Simulation summary

According to r²SCAN, Ag2GaBO4 (space group I-4) has an ωLO,max of 954 cm-1.
According to r²SCAN+rVV10, Bi6TeO12 (space group R-3) has a root-mean-square displacement of Bi along one axis at 298 K of 0.083 angstrom, a root-mean-square displacement of Te along one axis at 298 K of 0.074 angstrom and a root-mean-square displacement of O along one axis at 298 K of 0.106 angstrom.
According to r²SCAN+SOC, n-type carriers in Lu2Ti2O7 (space group C2/m) (remark: The electrons are so heavy that they may hop rather than move in bands, which the calculation assumes) has a thermopower S with 1e+18 carriers/cm³ at 600 K of -846 uV/K, a thermopower S with 1e+19 carriers/cm³ at 600 K of -648 uV/K, a thermopower S with 1e+20 carriers/cm³ at 600 K of -450 uV/K and a thermopower S with 1e+21 carriers/cm³ at 600 K of -252 uV/K.
At the r²SCAN level, MgMnVS4 (space group Imm2) (at 600 K) (remark: metallic, and in good metals electrons carry most of the heat; the lattice part leaves out scattering by electrons, so may be too high) shows a lattice thermal conductivity (kL) of 2.6 W/mK, an isotopically pure lattice thermal conductivity of 2.6 W/mK, a lattice thermal conductivity including grain-boundary scattering (100 nm grains) of 2.0 W/mK, a phonon thermal diffusivity of 1.2 mm²/s, a constant-volume volumetric heat capacity ρc_v of 2.10 MJ/(m³ K) and an anharmonic phonon linewidth as a percentage of phonon frequency (weighted by heat capacity) of 3.9.
According to r²SCAN+U, Sr2MnWO6 (space group P21/c) has a F_vib(50 K) of 57 meV/atom, a F_vib(100 K) of 55 meV/atom, a F_vib(200 K) of 43 meV/atom, a F_vib(298 K) of 23 meV/atom, a F_vib(600 K) of -77 meV/atom and a F_vib(1000 K) of -266 meV/atom.
According to HSE06+SOC, p-type transport in AlB2-type ZrB2 has a thermopower S with 1e+18 carriers/cm³ at 900 K of -29 uV/K, a thermopower S with 1e+19 carriers/cm³ at 900 K of -29 uV/K, a thermopower S with 1e+20 carriers/cm³ at 900 K of -30 uV/K and a thermopower S with 1e+21 carriers/cm³ at 900 K of -32 uV/K.
At the HSE06+SOC level, n-type carriers in Sr2CaMoO6 (space group P21/c) shows a thermopower S with 1e+18 carriers/cm³ at 900 K of -759 uV/K, a thermopower S with 1e+19 carriers/cm³ at 900 K of -561 uV/K, a thermopower S with 1e+20 carriers/cm³ at 900 K of -364 uV/K and a thermopower S with 1e+21 carriers/cm³ at 900 K of -176 uV/K.
According to r²SCAN, RbCd(NO2)3 (space group R3) has a powder SHG coefficient of 4.57 pm/V, a maximum second-order NLO coefficient d for co-polarized fundamental and SH waves of 7.29 pm/V and a Miller's delta of 0.834 pm/V.
According to HSE06+SOC, n-type carriers in Sr2AlNbO6 (space group Fm-3m) has a thermopower S with 1e+18 carriers/cm³ at 900 K of -786 uV/K, a thermopower S with 1e+19 carriers/cm³ at 900 K of -588 uV/K, a thermopower S with 1e+20 carriers/cm³ at 900 K of -391 uV/K and a thermopower S with 1e+21 carriers/cm³ at 900 K of -203 uV/K.
According to HSE06, CuMg2GaSe4 (space group I-42m) has an electronic contribution to the dielectric constant of 5.61, a real part of the refractive index of 2.37, a birefringence Δn of 0.062, a sub-bandgap reflectance of 0.165 and an electronic polarisability of 27.8 Å³ per formula unit.
At the r²SCAN level, In4Sb2S9 (space group P-3c1) shows an energy above the convex hull of 82 meV/atom, a cohesion energy of 3.29 eV/atom, a mass density of 4.68 g cm⁻³ and a formation energy with SOC of -0.530 eV/atom.
According to r²SCAN, CuMoO3F2 (space group P21/m) has a formation energy of -2.0 eV/atom.
According to r²SCAN+U, NiMnO2F2 (space group P2/c) has a root-mean-square displacement of Ni along one axis at 0 K of 0.038 angstrom, a root-mean-square displacement of Mn along one axis at 0 K of 0.035 angstrom, a root-mean-square displacement of O along one axis at 0 K of 0.052 angstrom and a root-mean-square displacement of F along one axis at 0 K of 0.056 angstrom.
According to r²SCAN, NaMgCl3 (space group R-3) has a shortest Mg–Cl distance of 2.49 angstrom and a shortest Na–Cl distance of 2.72 angstrom.
At the r²SCAN level, SrIn2O4 (space group Fd-3m) (temperature: 300 K) shows a cutoff frequency for 50% of the phonon heat transport of 47 cm-1 and a cutoff frequency for 90% of the phonon heat transport of 155 cm-1.
According to r²SCAN, TlRaIO6 (space group P312) (temperature: 600 K) has a cubic anharmonicity of the forces at classical thermal amplitudes as a percentage of the harmonic term of 19, a percentage contribution of four-phonon processes to the scattering of heat-carrying phonons of 22 and a percentage of κ_lat carried by phonon coherences of 27.
At the HSE06+SOC level, holes in LiIn(IO3)4 (space group P-1) shows a maximum PF/τ at 300 K of 5.9 ×10¹⁰ W/(m K² s), a maximum PF/τ at 600 K of 9.8 ×10¹⁰ W/(m K² s) and a maximum PF/τ at 900 K of 13 ×10¹⁰ W/(m K² s).
According to r²SCAN, Sr2Zn2O2TeSe (space group P3m1) has a C11 of 107 GPa, a C12 of 47.5 GPa, a C13 of 32.3 GPa, a C33 of 80.7 GPa, a C44 of 27.3 GPa and a C14 of 1.5 GPa.
At the r²SCAN+SOC level, n-type carriers in Sr3MgPtO6 (space group R-3c) (remark: The electrons are so heavy that they may hop rather than move in bands, which the calculation assumes) shows a thermopower S with 1e+18 carriers/cm³ at 900 K of -880 uV/K, a thermopower S with 1e+19 carriers/cm³ at 900 K of -682 uV/K, a thermopower S with 1e+20 carriers/cm³ at 900 K of -484 uV/K and a thermopower S with 1e+21 carriers/cm³ at 900 K of -284 uV/K.
According to r²SCAN, half-Heusler MnPtSn (space group F-43m) has a rate of change of the top mode's frequency with pressure of 3.3 cm-1/GPa, a −∂ln ν/∂ln V for the topmost phonon mode of 2.10, a minimum mode Grüneisen parameter γ_min (ω ≥ 50 cm-1) of 2.1 and a bulk modulus (K) of 114 GPa.
At the r²SCAN+SOC level, holes in BaMg2Bi2 (space group P-3m1) (remark: The undoped crystal's own electrons and holes change the coefficient by 10 μV/K or more up to 10¹⁸ per cm³ at 600 K and up to 10¹⁹ at 900 K, and the second set's often at heavier doping and lower temperature too. Those values hang on the gap, and on giving electrons and holes the same relaxation time. r2SCAN usually makes a gap too narrow. HSE06 gives these bands a gap of 0.50 eV) shows a thermopower S with 1e+18 carriers/cm³ at 900 K of 32 uV/K, a thermopower S with 1e+19 carriers/cm³ at 900 K of 266 uV/K and a thermopower S with 1e+20 carriers/cm³ at 900 K of 170 uV/K.
According to HSE06+SOC, AuF (space group P21/m) has a conductivity-to-relaxation-time ratio (undoped, most conductive direction, 300 K) of 0.084 ×10¹⁸ per Ω m s, a conductivity-to-relaxation-time ratio (undoped, most conductive direction, 600 K) of 2.1 ×10¹⁸ per Ω m s, a conductivity-to-relaxation-time ratio (undoped, most conductive direction, 900 K) of 7.9 ×10¹⁸ per Ω m s, a σ/τ (no doping, second principal direction, T = 300 K) of 0.074 ×10¹⁸ per Ω m s, a σ/τ (no doping, second principal direction, T = 600 K) of 1.7 ×10¹⁸ per Ω m s and a σ/τ (no doping, second principal direction, T = 900 K) of 5.8 ×10¹⁸ per Ω m s.
At the r²SCAN+rVV10 level, AlIrBr6 (space group C2) (temperature: 600 K) shows a κL along a in a single 100 nm grain of 2.3 W/mK, a lattice thermal conductivity along the b axis within a single 100 nm grain of 2.2 W/mK and a c-axis κph within one 100 nm crystallite of 0.57 W/mK.
According to HSE06+SOC, p-type transport in Ga4SnSb2Te (space group I-42m) has a thermopower S with 1e+18 carriers/cm³ at 300 K of 397 uV/K, a thermopower S with 1e+19 carriers/cm³ at 300 K of 208 uV/K, a thermopower S with 1e+20 carriers/cm³ at 300 K of 72 uV/K and a thermopower S with 1e+21 carriers/cm³ at 300 K of 28 uV/K.
At the HSE06+SOC level, holes in Hf7ZrO16 (space group P1) shows a thermopower S with 1e+18 carriers/cm³ at 600 K of 753 uV/K, a thermopower S with 1e+19 carriers/cm³ at 600 K of 555 uV/K, a thermopower S with 1e+20 carriers/cm³ at 600 K of 360 uV/K and a thermopower S with 1e+21 carriers/cm³ at 600 K of 180 uV/K.
According to r²SCAN, Cu2BeSiSe4 (space group I-42m) (temperature: 600 K) has a lattice contribution to the thermal conductivity parallel to a of 3.9 W/mK, a b-direction phonon thermal conductivity kph of 3.9 W/mK and a lattice thermal conductivity along [001] of 3.0 W/mK.
At the r²SCAN+SOC level, p-type transport in Zr2TeS3 (space group C2/m) (remark: The undoped crystal's own electrons and holes change the coefficient by 10 μV/K or more up to 10¹⁹ per cm³ at 300 K, up to 10²⁰ at 600 K and up to 10²⁰ at 900 K, and the second set's often at heavier doping and lower temperature too. Those values hang on the gap, and on giving electrons and holes the same relaxation time. r2SCAN usually makes a gap too narrow. HSE06 gives these bands a gap of 0.39 eV) shows a thermopower S with 1e+18 carriers/cm³ at 900 K of 61 uV/K, a thermopower S with 1e+19 carriers/cm³ at 900 K of 67 uV/K, a thermopower S with 1e+20 carriers/cm³ at 900 K of 100 uV/K and a thermopower S with 1e+21 carriers/cm³ at 900 K of 34 uV/K.
At the HSE06+SOC level, hexagonal WC (space group P-6m2) shows a thermoelectric power of the undoped crystal at 300 K of 2 uV/K, a thermoelectric power of the undoped crystal at 600 K of 7 uV/K and a thermoelectric power of the undoped crystal at 900 K of 14 uV/K.
At the r²SCAN level, schafarzikite-type MgSb2O4 shows a temperature coefficient of the conduction band edge at 300 K (fixed lattice) of -0.27 meV/K, a conduction band edge shift due to zero-point motion in a fixed cell of -165 meV and a fixed-lattice ΔE_CBM(300 K) of -205 meV.
According to HSE06+SOC, electrons in Mg(IO3)2 (space group P21) has a thermopower S with 1e+18 carriers/cm³ at 900 K of -751 uV/K, a thermopower S with 1e+19 carriers/cm³ at 900 K of -552 uV/K, a thermopower S with 1e+20 carriers/cm³ at 900 K of -354 uV/K and a thermopower S with 1e+21 carriers/cm³ at 900 K of -161 uV/K.
At the r²SCAN level, MgZrPd2Bi2 (space group I-42d) shows an average on-site force constant of Mg of 51 N/m, an average on-site force constant of Zr of 141 N/m, an average on-site force constant of Pd of 118 N/m and an average on-site force constant of Bi of 136 N/m.
According to r²SCAN, TlBF4 (space group Pnma) has a shortest B–F distance of 1.39 angstrom and a shortest Tl–F distance of 2.90 angstrom.